Q: What does PBEsol give for AsBiFe2O6 in R3 (+3% (0001) biaxial strain, out-of-plane dimension fixed)?
A: The magnetization M is 0.60 Bohr magnetons per atom.

Task: estimate the PW91 result for Co6PdPt in P4/mmm.
Answer: magnetization M 1.38 Bohr magnetons per atom

Q: What does PBE give for O8Ti3V in P-4m2 (+1.6% uniaxial strain parallel to [001])?
A: The magnetization M is 0.08 Bohr magnetons per atom.

Q: What does r²SCAN give for PdNiAg2 in Pmmm (+1.6% biaxial strain in the (010) plane, other dimensions held)?
A: The magnetization M is 0.22 Bohr magnetons per atom.

Task: estimate the PBE+D3(BJ) result for S8Se2Sn3V2 in P3m1 (+3% (0001) biaxial strain, out-of-plane dimension fixed).
Answer: magnetization M 0.14 Bohr magnetons per atom

Q: What does HSE03 give for Bi2RuFeO6 in R3 (remark: doubtful)?
A: The magnetization M is 0.40 Bohr magnetons per atom.

Task: estimate the SCAN result for B4CoFe3 in Imm2.
Answer: magnetization M 0.60 Bohr magnetons per atom

Task: estimate the PW91 result for Hf2WTiO8 in Pm.
Answer: magnetization M 0.07 Bohr magnetons per atom